r2SCAN+U run on O4VZn2 (Imma, #74) finished: ρ = 5.52 g/cc, energy relative to competing phases = 20 meV/atom [observed: O4VZn2 (Fd-3m): density = 5200 kg/m³]
r2SCAN+U run on hexagonal rubidium hexafluoromanganate(IV) finished: theoretical direct gap E_g^dir = 4.13 eV
DFT-r2SCAN run on Al3IrZr2 (R-3m, #166), (02-21) face finished: WF = 4.0 eV
r2SCAN+rVV10 run on Cd2Se3Zn (Cmc21, #36), (310) face finished: surface energy σ = 0.5 J/m^2